According to r2SCAN+U, Li2Mn5Si5O16 (space group P1) has a density of 3.10 g/cm³ and an energy above competing phases of 52 meV/atom. At the r2SCAN level, Tm₂Co₃Si (space group P6₃/mmc) (remark: 4f moments left out) shows a largest atomic moment of 1.47 μB, a magnetisation of 0.00 T, a size of the spin polarisation at Fermi level of 0.00 % and a lead of parallel spins over the best other order of -7 meV per magnetic atom. At the derived from HSE06, and from the study of doping limits (r2SCAN+rVV10, against HSE06's band edges) level, CuGaGeTe4 (space group I-4) shows a span between the two doping limits of 0.57 eV. At the HSE06 level, Pr₂(CN₂)NBr (space group Cmmm) shows a volume of 18.2 Å³ per atom. At the r2SCAN level, CaAgGe (space group C2/m) shows a bulk modulus of 62 GPa. At the r2SCAN level, the (110) surface of MnFe2Sn3 (space group Cmmm) shows a surface energy of 1.00 J/m². At the PBEsol level, YbAu₃ (space group Pmmn) shows a formation energy of -0.61 eV per atom. At the r2SCAN+rVV10 level, Ga₂Si₂O₇ (space group P2₁/c) shows a formation energy of -2.62 eV per atom. According to r2SCAN+rVV10, AgHg₂GaS₄ (space group I4̄2m) has a binding energy of a hydrogen-like donor of 3.9 meV, an orbital radius of a hydrogen-like donor of 101.9 Å and a static permittivity that screens a point charge of 18.0. At the r2SCAN level, the (112̄6) face of PrAg₃Te₃ (space group R3̄) shows a surface energy of 0.34 J/m². According to r2SCAN, MgRh₇ (space group Fm3̄m) has a bulk modulus of 242 GPa. At the G0W0 from r2SCAN level, Ag₂CdSiSe₂S₂ (space group C2) shows a calculated band gap by G0W0 of 1.90 eV. According to the study of a defect (r2SCAN, against HSE06's band edges), P on S's site in Mg2GeS4 (space group Pnma) has a defect's formation energy in mid-gap, under the growth that favours it of 1.85 eV and a defect's formation energy in mid-gap on its cheapest site, under the growth that favours it of 1.85 eV. At the the study of a defect (r2SCAN, along one configuration coordinate) level, Ge(P) in Be₂Sn₂AsP₃ (space group C2) shows a width of the defect's emission band at half its height, at 300 K of 0.24 eV and a defect's Huang-Rhys factor of 3.0. According to r2SCAN, Rb3Y(BO3)2 (space group P-3m1) has a volume of 16.1 Å³ per atom. At the r2SCAN level, TiFe₇ (space group Im3̄m) shows a density of 7.58 g/cm³, an energy above competing phases of 25 meV/atom, a cohesive energy of 4.72 eV/atom and a states at Fermi level of 0.75 per eV per atom. At the r2SCAN+rVV10 level, Rh2CuSb (space group I4/mmm) shows a density of 11.21 g/cm³, an energy above competing phases of -31 meV/atom, a cohesive energy of 4.94 eV/atom and a states at Fermi level of 0.32 per eV per atom. According to r2SCAN, for its lowest face, MgPd₅Te (space group P4/mmm) has a surface energy of 1.04 J/m² and a work function of 4.93 eV. According to r2SCAN, Sb in dilute solid solution in Nb₂Mo₂C₃ (space group C2/m) has a heat of solution of Sb of 4.33 eV, a heat of solution of Sb at saturation of 4.33 eV and a change of volume by one atom of Sb of 5.5 Å³. According to r2SCAN, YSc2S3 (space group P-3m1) has a surface energy of the lowest termination of the easiest face of 0.59 J/m² and a work function of the lowest termination of the easiest face of 2.60 eV. According to r2SCAN, the (110) face of NiRhSi₂ (space group Pmc2₁) has an adsorption energy of H2O by r2SCAN of -0.61 eV, an adsorption energy of NH3 by r2SCAN of -1.11 eV and an adsorption energy of H2O less that of NH3 by r2SCAN of 0.501 eV. According to r2SCAN, the (001) face of Ca₂Pt₇ZnP₃ (space group I4̄m2) has a surface energy of 1.41 J/m². According to the study of a defect (r2SCAN, against HSE06's band edges), Pᵢ in hexagonal magnesium boron nitride has a defect's formation energy in mid-gap, under the growth that favours it of 3.39 eV and an interstitial's formation energy in mid-gap, from its element of 2.11 eV. According to r2SCAN+rVV10, AgMgInSe3 (space group Cm) has a calculated band gap of 0.66 eV.